Simulation summary

rev-vdW-DF2 run on the reaction CH3C(C)O* → CH3CO* + C* on Ru(0001) finished: C–C distance at the transition state (breaking bond) = 1.92 Å, abs(ν_imag) at the TS, rigid slab = 341 cm⁻¹, net Bader charge of the adsorbate at the transition state = -0.87 e, ZPE(TS) − ZPE(reactant state) = -0.04 eV